When monoclinic AgGaSr2 (space group P21/m) is calculated with r2SCAN, the Im ε_inter at ħω = 0.5 eV is 61, the Im ε_inter at ħω = 0.75 eV is 50, the Im ε_inter at ħω = 1 eV is 29, the Im ε_inter at ħω = 1.25 eV is 16, the Im ε_inter at ħω = 1.5 eV is 15 and the Im ε_inter at ħω = 2 eV is 9.1.
When CrAs (space group P63/mmc) is calculated with r2SCAN, the Im ε_inter at ħω = 0.5 eV is 22, the Im ε_inter at ħω = 0.75 eV is 34, the Im ε_inter at ħω = 1 eV is 19, the Im ε_inter at ħω = 1.25 eV is 14, the Im ε_inter at ħω = 1.5 eV is 11 and the Im ε_inter at ħω = 2 eV is 12.